First-principles data

tetragonal Ta-Mo-Ir compound TaMoIr₂ (No. 123) by HSE → DOS within ~0.4 eV of E_F 0.581 states/eV per atom
orthorhombic Ta-Nb-Cu-Al compound TaNbCu₂Al₂ (No. 38), neutral copper on the aluminum site (Cu_Al) (next to 2 Al, 4 Cu, 3 Nb and 3 Ta), simulation box of 36 atoms by HSEsol → DOS within ~0.4 eV of E_F 0.504 states/eV per atom
C15 NbCr2 (Fd-3m), Sr substituting for Nb, 1 in 8 by TM → DOS within ~0.4 eV of E_F 1.012 states/eV per atom
cubic barium iridium oxide Ba₂Ir₃O₉ (No. 197), substitutional rubidium impurity at the barium site (Rb_Ba), substituted fraction x = 1/4 by r²SCAN → DOS within ~0.4 eV of E_F 0.532 states/eV per atom
Cr3Si (Pm-3n), Cu substituting for Cr, 1 in 24 by TM → DOS within ~0.4 eV of E_F 0.728 states/eV per atom
fluorite-type PtSn₂, substitutional palladium impurity at the tin site (Pd_Sn), substituted fraction x = 1/16 by r²SCAN → DOS within ~0.4 eV of E_F 0.352 states/eV per atom
cubic Ti-Fe-Ir compound TiFe₂Ir (No. 216), substitutional silver impurity at the iridium site (Ag_Ir), substituted fraction x = 1/8 by r²SCAN (remark: doubtful) → DOS within ~0.4 eV of E_F 0.477 states/eV per atom, spin polarisation in the vicinity of the Fermi level -16.33 %, total spin magnetic moment of the cell 38.38 μB, maximum local spin moment 3.150 μB
tetragonal Sr-Pt-Ga compound SrPtGa₆ (No. 123), neutral platinum vacancy defect (Vac_Pt), simulation box of 32 atoms by WC → DOS within ~0.4 eV of E_F 0.301 states/eV per atom
tetragonal Hf-Zr-In compound HfZr₆In (No. 123), neutral zirconium vacancy defect (Vac_Zr) (next to 4 Hf and 8 Zr), simulation box of 32 atoms by r²SCAN → DOS within ~0.4 eV of E_F 1.165 states/eV per atom
Zr5NiSb3 (P63/mcm), Zn substituting for Ni, 1 in 4 by r²SCAN → DOS within ~0.4 eV of E_F 0.581 states/eV per atom
orthorhombic Ru-Cu-Al compound Ru₃CuAl₈ (No. 71) by HISS → DOS within ~0.4 eV of E_F 0.167 states/eV per atom
orthorhombic lanthanum silver silicide La₂AgSi₃ (No. 69) by r2SCAN+SOC → DOS within ~0.4 eV of E_F 0.385 states/eV per atom
cubic Ni-Ga-Sn compound NiGaSn (No. 216), substitutional indium impurity at the gallium site (In_Ga), substituted fraction x = 1/8 by HSE → DOS within ~0.4 eV of E_F 0.273 states/eV per atom
tetragonal samarium molybdenum oxide SmMoO₄ (No. 141) by GGA-PBEsol → DOS within ~0.4 eV of E_F 1.475 states/eV per atom, spin polarisation in the vicinity of the Fermi level 89.26 %, maximum local spin moment 5.377 μB
Ru2B3 (P63/mmc) by vdW-DF3-opt2 → DOS within ~0.4 eV of E_F 0.211 states/eV per atom
Pt2AuCu (P63/mmc) by SG4 → DOS within ~0.4 eV of E_F 0.638 states/eV per atom
hexagonal Ti-Rh-Pd-Ga compound Ti₂RhPdGa₂ (No. 187), neutral rhodium on the gallium site (Rh_Ga) (next to 3 Pd, 2 Rh and 6 Ti), simulation box of 36 atoms by GGA-PBEsol → DOS within ~0.4 eV of E_F 0.619 states/eV per atom
cubic La-Y-Ir-Zn compound LaYIrZn (No. 216), substitutional gadolinium impurity at the lanthanum site (Gd_La), substituted fraction x = 1/8 by r²SCAN → DOS within ~0.4 eV of E_F 0.535 states/eV per atom, spin polarisation in the vicinity of the Fermi level -0.29 %, total spin magnetic moment of the cell 7.207 μB, maximum local spin moment 7.132 μB
monoclinic InSbSe₄ (No. 10), substitutional sulfur impurity at the selenium site (S_Se) (next to 2 In, 1 Sb and 1 Se), substituted fraction x = 1/16 by HSE06+D3(BJ) → DOS within ~0.4 eV of E_F 0.406 states/eV per atom
monoclinic Ba-Rh-Pt-Ag compound Ba₈RhPtAg₂ (No. 10), neutral interstitial rhodium (Rhᵢ), simulation box of 24 atoms by GGA-PBEsol → DOS within ~0.4 eV of E_F 0.614 states/eV per atom
rhombohedral Ti-Nb-Al compound Ti₃Nb₂Al₂ (No. 166), neutral niobium on the titanium site (Nb_Ti) (next to 6 Al, 2 Nb and 6 Ti), simulation box of 28 atoms by LDA → DOS within ~0.4 eV of E_F 1.101 states/eV per atom
Ta2PdAl3 (P63/mmc) by r2SCAN+SOC → DOS within ~0.4 eV of E_F 0.371 states/eV per atom
tetragonal lanthanum yttrium phosphide LaYP₂ (No. 123) by GGA-PBEsol → DOS within ~0.4 eV of E_F 0.157 states/eV per atom
Pt3Ni4Al7 (P4/mmm), Ga substituting for Al (site 4 of 4), 7.14% Ga by BLYP → DOS within ~0.4 eV of E_F 0.380 states/eV per atom